DFT (r2SCAN) predicts that the (011) surface of Pd2PtBi (space group Pmma) has a surface energy of 1.02 J/m2. r²SCANh gives PdSr3Sb2 (space group Pnma) a calculated band gap of 0.76 eV. hybrid DFT (HSE06) predicts that RuMnBa2O6 (space group R-3m) (remark: the magnetic order is undecided) has a largest atomic moment of 2.58 μB, a magnetisation of 0.09 T and a lead of parallel spins over the best other order of -70 meV per magnetic atom. r²SCAN+rVV10 predicts that Co4SnSb12 (space group Im-3) has a calculated band gap of 0.00 eV. DFT (r2SCAN) gives Pd2ScLaGe2 (space group P-3m1) a volume of 19.9 Å³/atom. r²SCAN+rVV10 gives the (121) facet of AlLiGeTe4 (space group I-4) a surface energy of 0.51 J/m2. DFT (r2SCAN) predicts that Al6Sr4O12Te sodalite has a net moment of 0.00 μB/atom. r²SCAN+rVV10, against HSE06's band edges gives interstitial Zn in PtS2 (space group P-3m1) (remark: relaxed again to a c axis 8% longer than its try's) a defect's donor level, below the conduction-band bottom of 0.14 eV and a defect's deepest level, from the nearer band edge of 0.14 eV. DFT (r2SCAN) predicts that Y4As3 (space group I-43d) has a shear modulus of 37 GPa and a Young's modulus of 94 GPa. r²SCAN with spin-orbit coupling gives ordered Cd0.5Zn0.5Te0.25Se0.75 (space group C2) a linear coefficient of the conduction edge's spin splitting in r2SCAN of 0.04 eV Å, a share of Rashba's pattern in the conduction edge's spins in r2SCAN of 0.00 % and a valley splitting of the valence edge in r2SCAN of 0.000 meV. hybrid DFT (HSE06) predicts that TaLaO4 (space group Pbcm) has a calculated band gap with spin-orbit coupling of 4.19 eV. DFT (r2SCAN) predicts that Ir7Fe (space group P4/mmm) has a mean energy of a set of vacancies of 1.53 eV. r²SCAN+rVV10 predicts that ThY3P4 (space group Cmmm) has a net moment of 0.00 μB/atom. r²SCAN+rVV10 predicts that Zn3Sr2As2O2 (space group I4/mmm) has a bulk modulus of 78 GPa. DFT (r2SCAN) gives the (021) facet of RhIn7Cu8Se8S8 (space group C2) a surface energy of 0.49 J/m2. r²SCAN+U predicts that the (01-12) facet of Ti2MnZnO6 (space group R3) (on: anion) has an adsorption energy of H on an anion of 0.08 eV. DFT (r2SCAN) gives the (100) facet of Al6Ru5Ni (space group Immm) (no spin) a work function of 4.77 eV. DFT (r2SCAN) gives CoHoSi2 (space group Cmcm) (remark: 4f moments left out) a net moment of 0.00 μB/atom. DFT (r2SCAN) gives the (112) facet of Ni2YSi2 (space group I4/mmm) (no spin) a surface energy of 1.81 J/m2. r²SCAN+rVV10 gives V4AlTe8 (space group C2/m) an energy of formation of -0.52 eV/atom. the study of a defect (r²SCAN, against HSE06's band edges) predicts that F on O's site in Te2O5 (space group P21) has a defect's formation energy in mid-gap, under the growth that favours it of 0.01 eV. DFT (r2SCAN) predicts that Ca3Mg4Au4 (space group Immm) has a density of 6.63 g/cm³, an energy above competing phases of 11 meV/atom, a cohesive energy of 3.09 eV/atom and a states at Fermi level of 0.43 per eV per atom. DFT (r2SCAN) gives YLa3O6 (space group Ia-3) an energy of formation of -3.71 eV/atom. DFT (r2SCAN) gives the (100) facet of Ga2Bi5O12 (space group C2/m) an adsorption energy of whole CH4 in r2SCAN of -0.13 eV. DFT (r2SCAN) predicts that Ag3P2O7 (space group Imma) has a largest atomic moment of 0.39 μB, a magnetisation of 0.00 T and a lead of parallel spins over the best other order of -32 meV per magnetic atom. hybrid DFT (HSE06) gives ordered Mg0.5Zn0.5S (space group Pna2_1) a calculated band gap of 3.96 eV. r²SCAN+rVV10 predicts that C4O2N10 (space group P21/c) has a calculated least direct gap of 3.00 eV. DFT (r2SCAN) predicts that NiCo8 (space group I4/mmm) has a bulk modulus of 205 GPa. r²SCAN+rVV10 gives PbRb2O3 (space group Cmc2_1) a calculated band gap of 1.90 eV. r²SCAN+U+rVV10 predicts that the (211) facet of tetragonal spinel Mn2CoO4 (remark: may be polar) has a surface energy of 1.59 J/m2. r²SCAN+rVV10 gives CuYBaTe3 (space group Cmcm) a shear modulus of 21 GPa and a Young's modulus of 55 GPa. DFT (r2SCAN) gives the (001) facet of Ga3Co4Fe (space group P4/mmm) an adsorption energy of O by r2SCAN of -1.03 eV, an adsorption energy of N by r2SCAN of -1.35 eV and an adsorption energy of N less that of O by r2SCAN of -0.323 eV.